Simulation summary

cubic indium monoarsenide (F$\bar{4}$3m, no. 216), shear plane (111), shear direction [11$\bar{2}$], isotropic tension held at 2 GPa, remaining stresses relaxed, with the hydrostatically expanded crystal as the stress and strain reference by r2SCAN meta-GGA → shortest In–As bond length at peak stress among bonds present in the unstrained crystal 2.66 angstrom, longest In-As distance at maximum stress among pairs that are neighbours in the undeformed lattice 2.77 angstrom